Computed values

crystal; symmetry; system; theory; result
TaRu4Al3; P4/mmm, No. 123; -; PBEsol; "elastic stiffness constant C33 403.9 GPa; elastic stiffness constant C44 117.2 GPa; Poisson's ratio (Voigt–Reuss–Hill average) 0.281; polycrystalline longitudinal sound velocity 6.318 km/s; polycrystalline transverse sound velocity 3.486 km/s; Debye characteristic temperature from elastic data 482.6 K"
NaAlGeSe4; I-4; on the lattice of AgAlGeSe4; PBEsol; "elastic stiffness constant C33 49.87 GPa; elastic stiffness constant C44 14.68 GPa; Poisson's ratio (Voigt–Reuss–Hill average) 0.384; polycrystalline longitudinal sound velocity 3.391 km/s; polycrystalline transverse sound velocity 1.474 km/s; Debye characteristic temperature from elastic data 171.0 K"
MoIr3Si5; P3m1, No. 156; -; PBEsol; "elastic stiffness constant C33 335.1 GPa; elastic stiffness constant C44 50.48 GPa; Poisson's ratio (Voigt–Reuss–Hill average) 0.375; polycrystalline longitudinal sound velocity 5.458 km/s; polycrystalline transverse sound velocity 2.442 km/s; Debye characteristic temperature from elastic data 328.1 K"
ordered Zr0.5Ti0.5C; P-3m1, No. 164; -; PBEsol; "elastic stiffness constant C33 455.0 GPa; elastic stiffness constant C44 181.8 GPa; Poisson's ratio (Voigt–Reuss–Hill average) 0.219; polycrystalline longitudinal sound velocity 8.900 km/s; polycrystalline transverse sound velocity 5.336 km/s; Debye characteristic temperature from elastic data 782.6 K"
In3AlP2As2; P3m1, No. 156; -; PBEsol; "elastic stiffness constant C33 129.8 GPa; elastic stiffness constant C44 25.24 GPa; Poisson's ratio (Voigt–Reuss–Hill average) 0.294; H_V (empirical estimate) 4.653 GPa; polycrystalline longitudinal sound velocity 4.707 km/s; polycrystalline transverse sound velocity 2.542 km/s"
CdCl2 (cadmium chloride); R-3m, No. 166; -; rev-vdW-DF2; "elastic stiffness constant C33 24.81 GPa; elastic stiffness constant C44 6.81 GPa; Poisson's ratio (Voigt–Reuss–Hill average) 0.299"
GaBSb2; R3m, No. 160; -; PBEsol; "elastic stiffness constant C33 160.0 GPa; elastic stiffness constant C44 36.86 GPa; Poisson's ratio (Voigt–Reuss–Hill average) 0.250; H_V (empirical estimate) 6.181 GPa; polycrystalline longitudinal sound velocity 4.579 km/s; polycrystalline transverse sound velocity 2.642 km/s"
HfCrN; P4/nmm, No. 129; -; PBEsol; "elastic stiffness constant C33 479.2 GPa; elastic stiffness constant C44 81.65 GPa; Poisson's ratio (Voigt–Reuss–Hill average) 0.282; polycrystalline longitudinal sound velocity 6.226 km/s; polycrystalline transverse sound velocity 3.428 km/s; Debye characteristic temperature from elastic data 502.2 K"
LaY2O4I; P4/mmm, No. 123; -; PBEsol; "elastic stiffness constant C33 77.28 GPa; elastic stiffness constant C44 2.38 GPa; Poisson's ratio (Voigt–Reuss–Hill average) 0.350"
PbFCl-type yttrium fluorosulfide; -; -; r²SCAN; "elastic stiffness constant C33 176.7 GPa; elastic stiffness constant C44 59.43 GPa; Poisson's ratio (Voigt–Reuss–Hill average) 0.273; polycrystalline longitudinal sound velocity 6.394 km/s; polycrystalline transverse sound velocity 3.574 km/s; Debye characteristic temperature from elastic data 467.9 K"
Sc2In2GaN5; R-3m, No. 166; -; r²SCAN; "elastic stiffness constant C33 402.5 GPa; elastic stiffness constant C44 91.29 GPa; Poisson's ratio (Voigt–Reuss–Hill average) 0.283; polycrystalline longitudinal sound velocity 7.186 km/s; polycrystalline transverse sound velocity 3.951 km/s; Debye characteristic temperature from elastic data 581.5 K"
RuO4; I-42m; -; LDA+U; "elastic stiffness constant C33 50.05 GPa; elastic stiffness constant C44 16.79 GPa; Poisson's ratio (Voigt–Reuss–Hill average) 0.253"
Al2S3 (aluminum sulfide); I4_1md, No. 109; -; HSE06; "elastic stiffness constant C33 58.64 GPa; elastic stiffness constant C44 22.96 GPa; Poisson's ratio (Voigt–Reuss–Hill average) 0.237; polycrystalline longitudinal sound velocity 5.465 km/s; polycrystalline transverse sound velocity 3.209 km/s; Debye characteristic temperature from elastic data 367.0 K"
CdZn3Se3Te; R3m; -; PBEsol; "elastic stiffness constant C33 104.1 GPa; elastic stiffness constant C44 19.10 GPa; Poisson's ratio (Voigt–Reuss–Hill average) 0.323; polycrystalline longitudinal sound velocity 3.958 km/s; polycrystalline transverse sound velocity 2.024 km/s; Debye characteristic temperature from elastic data 230.4 K"
TaCuSi; P63/mmc; on the lattice of HfCuSi; PBEsol; "elastic stiffness constant C33 150.9 GPa; elastic stiffness constant C44 89.57 GPa; Poisson's ratio (Voigt–Reuss–Hill average) 0.312; polycrystalline longitudinal sound velocity 4.704 km/s; polycrystalline transverse sound velocity 2.459 km/s; Debye characteristic temperature from elastic data 332.0 K"
Hf4C2TeSe; P-6m2; -; PBEsol; "elastic stiffness constant C33 312.9 GPa; elastic stiffness constant C44 135.3 GPa; Poisson's ratio (Voigt–Reuss–Hill average) 0.215; polycrystalline longitudinal sound velocity 5.130 km/s; polycrystalline transverse sound velocity 3.090 km/s; Debye characteristic temperature from elastic data 401.6 K"
Rb2NaCoH6; P-3m1, No. 164; -; BEEF-vdW; "elastic stiffness constant C33 48.12 GPa; elastic stiffness constant C44 3.83 GPa; Poisson's ratio (Voigt–Reuss–Hill average) 0.243; polycrystalline longitudinal sound velocity 3.157 km/s; polycrystalline transverse sound velocity 1.841 km/s; Debye characteristic temperature from elastic data 235.4 K"
Pt8Cu; I4/mmm, No. 139; at the lattice parameters of Rh8Cu; PBEsol; "elastic stiffness constant C33 550.2 GPa; elastic stiffness constant C44 171.1 GPa; Poisson's ratio (Voigt–Reuss–Hill average) 0.366; polycrystalline longitudinal sound velocity 5.230 km/s; polycrystalline transverse sound velocity 2.401 km/s; Debye characteristic temperature from elastic data 339.5 K"
COSe; R3m, No. 160; -; HSE06+D3; "elastic stiffness constant C33 21.65 GPa; elastic stiffness constant C44 1.47 GPa; Poisson's ratio (Voigt–Reuss–Hill average) 0.258"
K2HgGeSe4; I-42m, No. 121; -; HSE06; "elastic stiffness constant C33 72.47 GPa; elastic stiffness constant C44 6.35 GPa; Poisson's ratio (Voigt–Reuss–Hill average) 0.287; polycrystalline longitudinal sound velocity 2.696 km/s; polycrystalline transverse sound velocity 1.474 km/s; Debye characteristic temperature from elastic data 160.0 K"
Sr7Bi3O2; I4/mmm, No. 139; -; PBEsol; "elastic stiffness constant C33 34.55 GPa; elastic stiffness constant C44 22.30 GPa; Poisson's ratio (Voigt–Reuss–Hill average) 0.275; polycrystalline longitudinal sound velocity 3.225 km/s; polycrystalline transverse sound velocity 1.798 km/s; Debye characteristic temperature from elastic data 193.0 K"
Ba2MgSe2F2; P-4m2, No. 115; -; r²SCAN; "elastic stiffness constant C33 65.32 GPa; elastic stiffness constant C44 32.42 GPa; Poisson's ratio (Voigt–Reuss–Hill average) 0.276; polycrystalline longitudinal sound velocity 4.197 km/s; polycrystalline transverse sound velocity 2.334 km/s; Debye characteristic temperature from elastic data 266.2 K"
Ta3TiC2Pb2; P3m1; -; r²SCAN; "elastic stiffness constant C33 239.7 GPa; elastic stiffness constant C44 75.60 GPa; Poisson's ratio (Voigt–Reuss–Hill average) 0.290; polycrystalline longitudinal sound velocity 4.332 km/s; polycrystalline transverse sound velocity 2.354 km/s; Debye characteristic temperature from elastic data 309.3 K"
LiSc4Co2; R-3m, No. 166; -; PBEsol; "elastic stiffness constant C33 96.89 GPa; elastic stiffness constant C44 37.26 GPa; Poisson's ratio (Voigt–Reuss–Hill average) 0.398; polycrystalline longitudinal sound velocity 5.036 km/s; polycrystalline transverse sound velocity 2.070 km/s; Debye characteristic temperature from elastic data 270.1 K"
Ru3Mo4; I4/mmm, No. 139; at the lattice parameters of W3Mo4; r²SCAN; "elastic stiffness constant C33 228.4 GPa; elastic stiffness constant C44 70.38 GPa; Poisson's ratio (Voigt–Reuss–Hill average) 0.370; polycrystalline longitudinal sound velocity 5.201 km/s; polycrystalline transverse sound velocity 2.363 km/s; Debye characteristic temperature from elastic data 316.4 K"
InTlCl6; R-3, No. 148; -; PBEsol; "elastic stiffness constant C33 51.20 GPa; elastic stiffness constant C44 19.83 GPa; Poisson's ratio (Voigt–Reuss–Hill average) 0.256; polycrystalline longitudinal sound velocity 3.175 km/s; polycrystalline transverse sound velocity 1.818 km/s; Debye characteristic temperature from elastic data 205.4 K"
RuCu5; P4/mmm, No. 123; -; PBEsol; "elastic stiffness constant C33 226.2 GPa; elastic stiffness constant C44 103.3 GPa; Poisson's ratio (Voigt–Reuss–Hill average) 0.349; polycrystalline longitudinal sound velocity 5.302 km/s; polycrystalline transverse sound velocity 2.555 km/s; Debye characteristic temperature from elastic data 376.3 K"
Cr4Ga; I4/m, No. 87; -; r²SCAN; "elastic stiffness constant C33 411.7 GPa; elastic stiffness constant C44 141.1 GPa; Poisson's ratio (Voigt–Reuss–Hill average) 0.272; polycrystalline longitudinal sound velocity 7.266 km/s; polycrystalline transverse sound velocity 4.068 km/s; Debye characteristic temperature from elastic data 592.2 K"
CS2; P42/mnm; -; rVV10; "elastic stiffness constant C33 11.25 GPa; elastic stiffness constant C44 3.30 GPa"
GeSb (germanium antimonide); R3m, No. 160; -; r2SCAN+rVV10; "elastic stiffness constant C33 24.94 GPa; elastic stiffness constant C44 13.92 GPa; Poisson's ratio (Voigt–Reuss–Hill average) 0.226"
Fr3HBr2; P-3m1, No. 164; -; HSE06; "elastic stiffness constant C33 14.88 GPa; elastic stiffness constant C44 7.33 GPa; Poisson's ratio (Voigt–Reuss–Hill average) 0.279; polycrystalline longitudinal sound velocity 1.790 km/s; polycrystalline transverse sound velocity 0.991 km/s; Debye characteristic temperature from elastic data 91.04 K"
Ba2Zr2S5; P4/mmm, No. 123; -; r²SCAN; "elastic stiffness constant C33 70.61 GPa; elastic stiffness constant C44 22.09 GPa; Poisson's ratio (Voigt–Reuss–Hill average) 0.282; polycrystalline longitudinal sound velocity 4.897 km/s; polycrystalline transverse sound velocity 2.698 km/s; Debye characteristic temperature from elastic data 302.7 K"